Be₆S₅O [P31m] / vdW-DF3-opt2 / calculated band gap: 3.4 eV